DFT results

| Compound | Space group | Theory | Remark | E_f [eV/atom] | experimental value |
|---|---|---|---|---|---|
| tetragonal PtNi2Al3 | P4/mmm, No. 123 | BEEF-vdW | - | -0.74 | - |
| triclinic Sc2AsPSe6Te2 | P1, No. 1 | DFT-PBEsol | - | -0.52 | - |
| BaPt3Ga4 | P4/mmm | DFT-HSE06 | - | -0.80 | - |
| rhombohedral Cr2Se3 (chromium sesquiselenide) | R-3c, No. 167 | DFT (LDA) | doubtful: it includes the strain energy of another functional's geometry | -0.30 | Cr2Se3 (γ): formation enthalpy = -246.7 kJ/mol (298.15 K, from Gibbs energy at 453 K and calorimetric entropies, electrochemical cell) |
| triclinic RbCdAsBr3Cl3 | P1, No. 1 | DFT-HSE06 | - | -1.10 | - |
| tetragonal Zr5Li | P4/mmm, No. 123 | DFT-HSE06 | - | 0.13 | - |
| tetragonal Hf4CN | I-4m2, No. 119 | DFT-PBEsol | - | -1.00 | - |
| Y2ZnAl | Amm2 | PET-MAD-S 1.6 (machine-learned potential) | - | -0.42 | - |
| TiIr2 | Cmmm | MACE-MPA-0 (machine-learned potential) | - | -0.76 | - |
| tetragonal BaAl2S4 (barium aluminum sulfide) | I422, No. 97 | revTPSS | - | -1.55 | - |
| cubic TiRuIrIn | F-43m, No. 216 | DFT-HSE06 | doubtful: it includes the strain energy of another functional's geometry | -0.78 | - |
| Sr4Ca2P3At3 | C2/m | r2SCAN+D3(BJ) | doubtful: it includes the strain energy of another functional's geometry | -1.68 | - |